DFT results

At the PBEsol ΔSCF on r2SCAN geometries level, a complex of F in an interstitial position and a P substitutional on C (F_i–P_C) in 4H-SiC (#186) (4H polytype, charge 0, on the C site with 4 Si at 1.88 to 1.90 Å, atom: Si with 3 C at 1.87 to 1.90 Å, 1 F at 2.01 Å and 1 P at 2.18 Å, 2.0 Å from the defect) (remark: such values missed their lab check; the frozen core may make Si's shifts 10 to 20% too large) shows a Si 2p core-level shift relative to the same site in the perfect crystal of 0.01 eV and a Si 2p core-level binding energy shift relative to the average over Si sites in the perfect crystal of 0.03 eV.
According to DD-PBE0 on HSE06 geometries, Mo in an interstitial position (Mo_i) in Si (charge +1, spin 1/2, about C3v symmetry, nucleus: Mo with 10 Si at 2.43 to 2.80 Å, part of the defect and with the most spin) (remark: transition-metal guests' couplings missed their lab check; sensitive to the k-mesh; rough, as it's sensitive to the k-mesh; the orbital term is left out, and may be large) has an isotropic ⁹⁵Mo hyperfine coupling a of 21.7 MHz and an axial ⁹⁵Mo hyperfine coupling b (A∥ = a + 2b) of -7.78 MHz.
According to harmonic transition-state theory on RPBE//rev-vdW-DF2, the reaction CH3CHOH* → CH3CHO* + H* on Co(0001) has a base-10 logarithm of the forward reaction rate constant in s⁻¹ at 200 °C of 7.5, a base-10 logarithm of the forward reaction rate constant in s⁻¹ at 300 °C of 8.6, a base-10 logarithm of the forward reaction rate constant in s⁻¹ at 400 °C of 9.4 and a lg(k_rev/s⁻¹) at 300 °C, site-normalised, unit coverages of 3.0.
At the transition-state theory on HSE06-D3(BJ)//r2SCAN+rVV10 level, the reaction N-H* + HfI4 → N-HfI3* + HI at a full inhibitor layer of butanal (bound by butanal → C4H8O*; 0.9 per nm²) on amorphous Si3N4 with 4.3×10¹⁴ cm⁻² NH2 and 4.3×10¹⁴ cm⁻² NH (in-plane cell area 1.16 nm², pressure of the gas 10 Pa) (remark: not checked against measurements; its edge-sharing tetrahedra may be unusually reactive; one patch of a glass that a learned potential made; other bonds change too; the slab has a lower form; with estimated vibrations) shows a log10(k_rev/s⁻¹) at 250 °C of 7.3, a −k_B d ln k_des/d(1/T) of the gaseous product at 250 °C of 0.96 eV and a base-10 logarithm of the product desorption rate constant in s⁻¹ at 250 °C of 6.6.